At the HISS level, hafnium triselenide (P2_1/m) (-1% biaxial strain in the (001) plane) shows a calculated E_g^dir of 1.500 eV.
At the HSE06 level, In3GaP3As (Cm) shows a calculated E_g^dir of 1.114 eV.
At the HISS level, ordered Ge0.6Si0.4 (I4_1/amd) shows a calculated E_g^dir of 1.170 eV.
Experiment gives ZnSe (F-43m) a band gap of 2.7 eV (p-type). According to r2SCAN, zinc(II) selenide (+5.4% shear strain between [110] and [001]) has a calculated E_g^dir of 1.684 eV.
At the PBE0@PBE level, CaMoS4 (I4_1/a) shows a calculated E_g^dir of 2.091 eV.
At the HSE06 level, BaLaAuTe3 (P2_1/m) shows a calculated E_g^dir of 1.064 eV.
At the DD-r²SCANH level, Ag3NbSe2Te2 (Cmm2) shows a calculated E_g^dir of 2.497 eV.
At the DD-RSH-CAM level, BaPb2SnTe4 (P4/mmm) shows a calculated E_g^dir of 0.970 eV.